Q: What does HISS give for the (001) surface of Rb2VSe5 (space group C2) (4.9 Å film) (remark: not the ground state; doubtful: this k-mesh is coarse for a metal)?
A: The ionization potential is 5.01 eV.

Q: What does WC give for the (11-20) surface of CsInBiH (space group P3m1) (9.5 Å film)?
A: The ionization potential is 3.67 eV.